Calculated properties

NbSiSb (P4/nmm); MACE-MPA-0 (machine-learned potential); elastic constant C44: 98.74 GPa; Poisson's ratio (Hill average): 0.282; longitudinal speed of sound in a polycrystal: 6.352 km/s; transverse speed of sound in a polycrystal: 3.503 km/s; elastic Debye temperature: 437.0 K
FrAgSnCl6 (P312); DFT (PBEsol); elastic constant C44: 5.77 GPa; highest zone-centre vibration of the computed cell: 288.4 cm⁻¹; Poisson's ratio (Hill average): 0.369; longitudinal speed of sound in a polycrystal: 2.377 km/s; transverse speed of sound in a polycrystal: 1.084 km/s; elastic Debye temperature: 112.0 K
AuIr2Y3Mg3 (P-62m, #189); PET-MAD-S 1.6 (machine-learned potential); elastic constant C44: 48.33 GPa; Poisson's ratio (Hill average): 0.328; longitudinal speed of sound in a polycrystal: 4.031 km/s; transverse speed of sound in a polycrystal: 2.039 km/s; elastic Debye temperature: 246.7 K
CuScSe2 (P3m1, #156); DFT (PBEsol); elastic constant C44: 25.64 GPa; Poisson's ratio (Hill average): 0.327; longitudinal speed of sound in a polycrystal: 4.729 km/s; transverse speed of sound in a polycrystal: 2.398 km/s; elastic Debye temperature: 293.7 K
MoVF6 (R-3, #148); DFT (PBEsol); elastic constant C44: 47.70 GPa; largest spin moment on one atom: 1.852 μB; Poisson's ratio (Hill average): 0.124; longitudinal speed of sound in a polycrystal: 3.901 km/s; transverse speed of sound in a polycrystal: 2.556 km/s; elastic Debye temperature: 351.7 K
Ta3Se4 (P63/m, #176); PET-OMat-S (machine-learned potential); elastic constant C44: 59.81 GPa; Poisson's ratio (Hill average): 0.255; longitudinal speed of sound in a polycrystal: 3.800 km/s; transverse speed of sound in a polycrystal: 2.178 km/s; elastic Debye temperature: 257.1 K
Nb3Ta4C7 (R-3m, #166); MACE-MPA-0 (machine-learned potential); elastic constant C44: 230.8 GPa; Poisson's ratio (Hill average): 0.267
PtLa3Te2 (I4/mmm, #139); PET-OMat-S (machine-learned potential); elastic constant C44: 15.92 GPa; Poisson's ratio (Hill average): 0.328; longitudinal speed of sound in a polycrystal: 3.385 km/s; transverse speed of sound in a polycrystal: 1.714 km/s; elastic Debye temperature: 179.6 K
Pd2ZrMg (P4/mmm, #123); DFT (PBEsol); elastic constant C44: 47.25 GPa
ZnAg3Y4 (P4/mmm, #123); PET-OMat-S (machine-learned potential); elastic constant C44: 33.25 GPa; Poisson's ratio (Hill average): 0.298; longitudinal speed of sound in a polycrystal: 3.956 km/s; transverse speed of sound in a polycrystal: 2.120 km/s; elastic Debye temperature: 244.9 K
Zn2HgS3 (R3m, #160); SevenNet-0 (machine-learned potential); elastic constant C44: 19.02 GPa; Poisson's ratio (Hill average): 0.337; longitudinal speed of sound in a polycrystal: 4.079 km/s; transverse speed of sound in a polycrystal: 2.024 km/s; elastic Debye temperature: 240.1 K
LaGe3 (R-3m, #166); SevenNet-l3i5 (machine-learned potential); elastic constant C44: 15.35 GPa; Poisson's ratio (Hill average): 0.353